DFT results

1. Hf2Co (space group #140), (100) surface: r²SCAN vacuum work function 3.8 eV
2. Rh2CoSn (space group I4/mmm), (100) surface: r²SCAN vacuum work function 4.6 eV
3. Co3Si (space group #194), (0001) surface: r²SCAN vacuum work function 5.0 eV
4. nickeline (nickel arsenide) (space group #194), (11-20) surface, NSP calculation: r²SCAN vacuum work function 5.0 eV
5. LiBaN (space group #131), (001) surface: r²SCAN vacuum work function 2.5 eV
6. Cr3GaN (space group #115), (111) surface: r²SCAN vacuum work function 4.9 eV
7. Fe8Co2Ga (space group #12), (51-1) surface: r²SCAN vacuum work function 4.8 eV
8. Ba3MnN3 (space group #176), (0001) surface: r²SCAN vacuum work function 2.5 eV
9. LaRh3PtB (space group #191), (10-11) surface: r²SCAN vacuum work function 3.8 eV
10. YReFe11 (space group Imm2), (100) surface: r²SCAN vacuum work function 3.9 eV
11. Mg2Rh3Si (space group #65), (110) surface: r²SCAN vacuum work function 3.8 eV
12. LiY2AlO (space group #123), (101) surface: r²SCAN vacuum work function 3.1 eV